Computed values

Ag$_2$Au$_3$ (I4/mmm, tetragonal), (1 1 0) face, 4.0 Å thick film by DFT (PBEsol) -> electronic DOS in a window of about ±0.2 eV centered on the Fermi energy 0.252 states/eV per atom
Ti2Rh (I4/mmm), (110) surface, 10.7 Å film by vdW-DF-cx -> electronic DOS in a window of about ±0.2 eV centered on the Fermi energy 1.073 states/eV per atom
Al$_4$Ni$_4$CoTi (Cm, monoclinic) by HISS -> electronic DOS in a window of about ±0.2 eV centered on the Fermi energy 0.260 states/eV per atom
Al$_4$Ag$_3$ (R$\bar{3}$m, rhombohedral) by DFT (PBEsol) -> electronic DOS in a window of about ±0.2 eV centered on the Fermi energy 0.337 states/eV per atom
NiWTi$_2$ (P4/mmm, tetragonal), (1 1 0) face, 8.8 Å thick film by HSE06 hybrid DFT -> electronic DOS in a window of about ±0.2 eV centered on the Fermi energy 0.787 states/eV per atom
AgRhMg$_6$ (I4/mmm, tetragonal), (1 0 0) face, 4.6 Å thick film by DFT (PBEsol) -> electronic DOS in a window of about ±0.2 eV centered on the Fermi energy 0.690 states/eV per atom
MoZrSi (Pnma, orthorhombic), (1 0 0) face, 13.9 Å thick film by HSE06 hybrid DFT -> electronic DOS in a window of about ±0.2 eV centered on the Fermi energy 0.409 states/eV per atom
LaMg$_2$As$_2$ (P$\bar{3}$m1, trigonal), (11$\bar{2}$0) face, 10.9 Å thick film by DFT (PBEsol) -> electronic DOS in a window of about ±0.2 eV centered on the Fermi energy 0.411 states/eV per atom
RuTi$_3$ (Cmcm, orthorhombic), (0 1 0) face, 8.8 Å thick film by DFT (PBEsol) -> electronic DOS in a window of about ±0.2 eV centered on the Fermi energy 1.147 states/eV per atom
RuY$_3$Ba, thin (001)-oriented layer, roughly 13 angstroms thick, using the ordered phase's crystallographic axes by HSE06 hybrid DFT -> electronic DOS in a window of about ±0.2 eV centered on the Fermi energy 0.806 states/eV per atom
PbAgLa (P6$_3$mc, hexagonal), (11$\bar{2}$0) face, 7.3 Å thick film by DFT (PBEsol) -> electronic DOS in a window of about ±0.2 eV centered on the Fermi energy 0.816 states/eV per atom
ZnPt$_2$Rh, thin (100)-oriented layer, ~8 Å thick ({110} of the parent tetragonal lattice), outermost Pt replaced by Ni by r2SCAN meta-GGA -> electronic DOS in a window of about ±0.2 eV centered on the Fermi energy 1.144 states/eV per atom
Al$_3$AgY$_4$, thin (110)-oriented layer, thickness of about 10 Å, with substitution of the outermost Al by Cd by HISS -> electronic DOS in a window of about ±0.2 eV centered on the Fermi energy 0.633 states/eV per atom
Ag$_2$Au$_3$Pt$_2$ (C2/m, monoclinic) by DFT (PBEsol) -> electronic DOS in a window of about ±0.2 eV centered on the Fermi energy 0.424 states/eV per atom, isotropic shear modulus μ (Hill approximation) 44.12 GPa, Young's modulus E in the Hill approximation 122.5 GPa, Poisson's ratio ν$_H$ in the Hill approximation 0.388, longitudinal acoustic velocity (polycrystalline average) 3.713 km/s, transverse elastic wave velocity in the polycrystal 1.589 km/s
PdRhBaSb$_2$ (P4/nmm, tetragonal) by r2SCAN-L -> electronic DOS in a window of about ±0.2 eV centered on the Fermi energy 0.570 states/eV per atom
WTi$_3$ (Cmcm, orthorhombic), (0 0 1) face, 4.4 Å thick film by HSE06 hybrid DFT -> electronic DOS in a window of about ±0.2 eV centered on the Fermi energy 1.011 states/eV per atom
Hf$_3$Si$_2$, thin (101)-oriented layer, thickness of about 8 Å, with substitution of the outermost Hf by Ti by r2SCAN meta-GGA -> electronic DOS in a window of about ±0.2 eV centered on the Fermi energy 0.781 states/eV per atom
Pt$_2$Co$_3$Rh (P$\bar{3}$m1, trigonal), (10$\bar{1}$0) face, 9.2 Å thick film by r2SCAN meta-GGA -> electronic DOS in a window of about ±0.2 eV centered on the Fermi energy 0.942 states/eV per atom, spin polarization P close to the Fermi level -56.38 %, highest spin magnetic moment among all atomic sites 2.185 μB
V$_2$TaN (C2/m, monoclinic), (0 0 1) face, 8.4 Å thick film by AM05 -> electronic DOS in a window of about ±0.2 eV centered on the Fermi energy 0.801 states/eV per atom, spin polarization P close to the Fermi level -8.41 %, highest spin magnetic moment among all atomic sites 1.583 μB
Al$_4$NiIr$_2$Ru (P4mm, tetragonal) by r2SCAN+rVV10 -> electronic DOS in a window of about ±0.2 eV centered on the Fermi energy 0.205 states/eV per atom
SrAs (P$\bar{6}$m2, hexagonal), (11$\bar{2}$0) face, 9.6 Å thick film by DFT (PBEsol) (remark: doubtful) -> electronic DOS in a window of about ±0.2 eV centered on the Fermi energy 0.341 states/eV per atom
Zn$_2$Ag$_2$SrBa (P$\bar{3}$m1, trigonal), (11$\bar{2}$0) face, 4.6 Å thick film by HSE06 hybrid DFT (remark: doubtful) -> electronic DOS in a window of about ±0.2 eV centered on the Fermi energy 0.496 states/eV per atom
TaNbIn (I4mm), (100) surface, 5.2 Å film by r2SCAN meta-GGA -> electronic DOS in a window of about ±0.2 eV centered on the Fermi energy 0.872 states/eV per atom
GaTi$_4$GeN$_2$ (P$\bar{6}$m2, hexagonal) by DFT (PBEsol) -> electronic DOS in a window of about ±0.2 eV centered on the Fermi energy 0.472 states/eV per atom, isotropic shear modulus μ (Hill approximation) 107.7 GPa, Young's modulus E in the Hill approximation 268.8 GPa, single-crystal elastic constant C11 296.9 GPa, single-crystal elastic constant C12 108.1 GPa, single-crystal elastic constant C13 120.5 GPa